Calculated properties

Cr1 Hf3 N5 (Cmc21, orthorhombic)
functional: DFT-r2SCAN
largest local moment: 2.32 Bohr magnetons
magnetization: 0.00 T
magnetic energy difference ΔE = E_other − E_FM (lowest-energy other order): -87 meV per magnetic atom